{"formula": "orthorhombic RbSrBr3", "sg": "Pnma, No. 62", "case": "(100)-oriented surface", "xc": "r2SCAN", "specific surface energy [J m⁻²]": 0.25}